Computed values

At the r2SCAN meta-GGA level, the point defect Na_Ga in ordered Ga0.75Al0.25P (P-43m) (ordered phase of the alloy) shows a shortest Na–P separation, defect charge 0 of 2.63 Å, a displacement of Na from the lattice site in charge state 0 of 0.26 Å, a shortest Na–P separation, defect charge -1 of 2.59 Å, a displacement of Na from the lattice site in charge state -1 of 0.23 Å, a shortest Na–P separation, defect charge -2 of 2.57 Å and a displacement of Na from the lattice site in charge state -2 of 0.02 Å.